Within PBEsol ΔSCF on r2SCAN+rVV10 geometries, a surface Ni atom (bonded to H, 6 Al and 4 Ni, and to Si of the adsorbate; level with the adsorbate-free surface's top heavy atom) beside intact adsorbed SiH3 on clean NiAl(110) (coverage 1.08 per nm²) (remark: its lab check passed, but had no case like this) is found to have a core-level Ni 2p3/2 binding energy (from the Fermi level, calibrated to one measured line) of 853.06 eV and a core-level Ni 2p3/2 binding-energy shift (relative to the substrate's own line) of 0.19 eV.
A surface Ni atom (bonded to 5 Si, and to Al of the adsorbate; 0.1 Å below the adsorbate-free surface's top heavy atom) beside reacted AlEt3 (split into C4H10Al (on Ni) and C2H5 (on Si)) on clean NiSi(010) (Pnma setting, b the shortest axis) (coverage 0.89 per nm²) was studied in PBEsol ΔSCF on r2SCAN+rVV10 geometries (remark: its lab check passed, but had no case like this; the thin slab distorts; the surface is metastable, as it has a lower form; its calibration, in a metal, may not carry over; other products may be lower), where its core-level Ni 2p3/2 binding energy (from the Fermi level, calibrated to one measured line) equals 853.14 eV.